Task: estimate the HSE06 result for a randomly mixed alloy of CdSe0.743S0.257 in F-43m.
Answer: theoretical VBM–CBM gap 1.65 eV

Q: What does r²SCAN+rVV10 with HSE06 band edges give for the point defect Mn_i in alpha-germanium telluride (in the growth regime where the defect forms most readily) (remark: further charges may be stable)?
A: The defect formation energy at mid-gap is 1.94 eV.

Q: What does r2SCAN give for a (110) slab of Cu4Ti3 in I4/mmm (outermost layer Cu4Ti3, subsurface Cu4Ti3)?
A: The outward displacement of the outermost Cu atoms relative to the slab centre is -0.05 Å.

Task: estimate the r²SCAN+rVV10 with HSE06 band edges result for the point defect In_Cd in Ga4CdSb4Se in R3m (in the growth regime where the defect forms most readily).
Answer: defect formation energy at mid-gap 0.38 eV